DFT results

[r2SCAN] ordered Ga0.625Al0.375Sb (space group #8), Ge_Al (site 2 of 3), 1 of 6 replaced (remark: doubtful): substitutional energy = 1.29 eV
[optPBE-vdW] CaNi4O8 (space group #166), S_O (site 1 of 2), 1 of 16 replaced (remark: doubtful: it includes the strain energy of another functional's geometry): substitutional energy = 1.03 eV
[MS0] La2C2N4O (space group #15), P_O, 1 of 6 replaced (remark: doubtful: it includes the strain energy of another functional's geometry): substitutional energy = 7.20 eV
[r2SCAN+SOC] Ir3PtGa4 (space group #123), Hg_Ga (14-fold site), 1 of 16 replaced (remark: doubtful: it includes the strain energy of another functional's geometry): substitutional energy = 2.21 eV
[PET-OMat-S (machine-learned potential)] ZrWMo2S8 (space group #156), In_Mo (site 2 of 2), 1 of 8 replaced (remark: doubtful: it includes the strain energy of another functional's geometry): substitutional energy = 4.33 eV
[HSE06] D022 TaPd3, Fe_Pd (site 1 of 2), 1 of 27 replaced (remark: doubtful): substitutional energy = 0.97 eV
[HSE06] NiAs-type TiSe, In_Ti, 1 of 18 replaced: substitutional energy = 3.35 eV
[SevenNet-l3i5 (machine-learned potential)] W2SSeTe2 (space group #156), As_Se, 1 of 4 replaced (remark: doubtful: it includes the strain energy of another functional's geometry): substitutional energy = 0.83 eV
[vdW-DF2] Ge (space group #96), Pb_Ge (site 1 of 2), 1 of 48 replaced (remark: doubtful: it includes the strain energy of another functional's geometry): substitutional energy = 0.84 eV
[AM05] Mg2Ga (space group #189), Pb_Mg (13-fold site), 1 of 18 replaced (remark: doubtful: it includes the strain energy of another functional's geometry): substitutional energy = 0.54 eV
[PET-OMat-S (machine-learned potential)] Sr2ScSbO6 (space group #12), Bi_Sb, 1 of 4 replaced: substitutional energy = 2.82 eV
[PBEsol] Ba3GaO5 (space group #140), N_O (14-fold site), 1 of 20 replaced: substitutional energy = 4.86 eV
[rev-vdW-DF2] Zr3Au3Cu2 (space group #189), Sc_Zr, 1 of 9 replaced (remark: doubtful: it includes the strain energy of another functional's geometry): substitutional energy = -0.51 eV
[PBEsol] Mg5Sc6Al (space group #65), Zn_Mg (next to 6 Mg and 8 Sc), 1 of 15 replaced: substitutional energy = -0.50 eV
[r2SCAN] Ga2Al4N5As (space group #8), S_N (site 2 of 5), 1 of 10 replaced (remark: doubtful): substitutional energy = 1.13 eV
[BEEF-vdW] CrNi5 (space group #189), Al_Ni (next to 3 Cr and 9 Ni), 1 of 30 replaced (remark: doubtful: it includes the strain energy of another functional's geometry): substitutional energy = -1.06 eV